First-principles data

According to rVV10, C8H7IO2Ru (P-1) has a me* of 1.90 mₑ. At the DFT-r2SCAN level, Ag3Cl5 (C2/m) (+3% [010] uniaxial strain) shows a D(E) averaged from about 0.2 eV below to about 0.2 eV above EF of 0.285 states/eV per atom, a ΔE vs. the undeformed cell of 1.174 meV/atom and a σ (uniaxial, tension positive) of 0.687 GPa. According to OFR2, CsDyO2 (R-3m) (lattice parameters set to RbDyO2 values) (remark: doubtful: the average over energy may be far from the value at the Fermi level itself, and can even change the other way) has a D(E) averaged from about 0.2 eV below to about 0.2 eV above EF of 1.069 states/eV per atom. According to DFT-PBEsol, Ga4AlSb5 (Cm) (+0.75% uniaxial strain along [0001]) (remark: doubtful: it relaxed to a cell whose proportions differ from the given one's by over 8%) has a ΔE vs. the undeformed cell of 0.429 meV/atom and a σ (uniaxial, tension positive) of 0.703 GPa. At the DFT-HSE06 level, Rb2SnSe2O8 (R-3m) shows a calculated Eg (direct) of 4.877 eV, an arithmetic mean of the Voigt and Reuss shear moduli of 17.34 GPa, an isotropic Young's modulus in the Voigt–Reuss–Hill (VRH) scheme of 45.01 GPa, a stiffness matrix element C11 of 63.06 GPa, a stiffness matrix element C12 of 29.88 GPa and a stiffness matrix element C13 of 20.99 GPa. At the DFT-HSE06 level, TaVCo (P4/nbm) shows a D(E) averaged from about 0.4 eV below to about 0.4 eV above EF of 0.707 states/eV per atom. According to optB88-vdW, LaTlTe2 (R-3m) has a Debye temperature from elastic wave velocities of 160.9 K. At the r2SCAN+D3(BJ)-ATM level, Hf3AuN (Pm-3m) (+1% biaxial strain in the (110) plane) shows a cell volume per atom of 16.9 Å³ per atom.